Within ωB97X-D3(BJ), the homogeneous gas reaction Ta(CH3)3Cl2 + CH3 → Ta(CH2)(CH3)2Cl2 + CH4 (abstraction route) is found to have a Hirshfeld charge on the Ta in the first product of 0.65 e, a C-H distance (new bond in the second product) of 1.10 Å, a C-H Mayer bond order (new bond in the second product) of 1.00 and a Hirshfeld charge on the C in the second product of -0.17 e.